Simulation summary

compound & space group & case & theory & D(E) averaged from about 0.2 eV below to about 0.2 eV above E$_{F}$ [states/eV per atom] \\
\hline
Ba$_{2}$BiO$_{6}$Ta & P4/mmm & pressure: 2.5 GPa & LAK & 0.092 \\